InAl2N3 in Cmc2_1 ((001) in-plane biaxial strain of +3%) was studied in MACE-MPA-0 (machine-learned potential), where its energy relative to the unstrained cell equals 24.59 meV/atom and its mean in-plane stress, positive in tension equals 9.947 GPa.

ordered W0.75Mo0.25S1.5Se0.5 in P3m1 (uniaxially strained by +3% along [11-20]) was studied in MACE-MPA-0+D3(BJ) (machine-learned potential), where its energy relative to the unstrained cell equals 11.13 meV/atom and its uniaxial stress, positive in tension equals 6.223 GPa.

Within RPBE, Al4In2AsPSb4 in P3m1 (strained +1.12% in shear between [1-100] and [11-20]) (remark: doubtful: it includes the strain energy of another functional's geometry) is found to have an energy relative to the unstrained cell of 0.114 meV/atom.

TaNbCN in P3m1 (+2.4% uniaxial strain along [0001]) was studied in PET-OMat-S (machine-learned potential), where its energy relative to the unstrained cell equals 12.18 meV/atom and its uniaxial stress, positive in tension equals 13.97 GPa.